formula; case; theory; remark; result
polar orthorhombic (Pca21) ZrO2 with Ce on 12.5% of the cation sites; (001) film at +2% biaxial strain, one quasi-random Zr28Ce4O64 cell; r²SCAN+rVV10; -; mean Bader net atomic charge on cerium 2.42 e
amorphous In-Ga-Zn oxide (In:Ga:Zn = 3:1:2); "O atom (bonded to 2 In and 1 Zn; 2.62 Å from the defect) at an O vacancy (charge 0; the missing O was bonded to 2 In, 1 Ga and 1 Zn; nearest metals In at 1.7 Å, Ga at 1.8 Å, In at 2.7 Å, Zn at 2.7 Å and Ga at 3.6 Å)"; r2SCAN; "not checked against measurements; a learned potential made the glass; with the core hole its sign may differ"; "O 1s binding energy shift in the initial-state approximation, relative to the O mean in the pristine film -0.49 eV; defect-induced initial-state shift in the O 1s binding energy of the same atom -0.07 eV"